Calculated properties

α-quartz SiO2(0001) with 9.7 geminal silanols per nm², surface O atom (bonded to 2 Si; 1.5 Å below the surface's top heavy atom; one of 7 alike) by r2SCAN on r2SCAN+rVV10 geometries -> Bader effective charge of oxygen in the ground state -1.62 e, Bader charge of O with the core hole (hole charge included) -0.89 e